We ran rev-vdW-DF2 on Al/Ru-terminated RuAl(110) with an adlayer of N atoms (1.01 nm² cell) (remark: not checked against measurements; the surface itself rearranges; at best metastable in rev-vdW-DF2; may be far too high, as forms that rebuild the surface were set aside) and found that its integral formation energy per adsorbate at 13.8 nm⁻², referred to gaseous N2 is -0.14 eV. We ran RPBE//rev-vdW-DF2 on the iridium (100) surface with adsorbed CH3C (1.19 nm² cell) (remark: at best metastable in rev-vdW-DF2; a forced packing, past saturation) and found that its mean energy of formation per adsorbate from CH4(g) and H2(g) at 11.8 per nm² is 2.94 eV. When η2-CuAl(001) (Al/Cu-terminated, axes b < c < a) with a CH adlayer (1.23 nm² cell) is calculated with RPBE//rev-vdW-DF2 (remark: not checked against measurements; the surface itself rearranges; at best metastable in rev-vdW-DF2; lies above a mixture of thinner and denser layers in rev-vdW-DF2), the mean energy of formation per adsorbate from CH4(g) and H2(g) at 10.6 per nm² is 2.36 eV. When an adlayer of OH on Al/Cu-terminated θ-CuAl2(101) (1.41 nm² cell) is calculated with optB88-vdW//rev-vdW-DF2 (remark: not checked against measurements), the mean energy of formation per adsorbate from H2O(g) and H2(g) at 0.7 per nm² is -1.27 eV.